Computed values

Na2MoO4 (Fd-3m) (-1% uniaxial strain along [001]) was studied in HSE06@PBE, where its computed band gap equals 6.34 eV. As measured, unstrained Na2MoO4 (Fd-3m) has an optical gap of 4.57 eV (absorption edge from [F(R)hv]^2 plot, UV-Vis diffuse reflectance).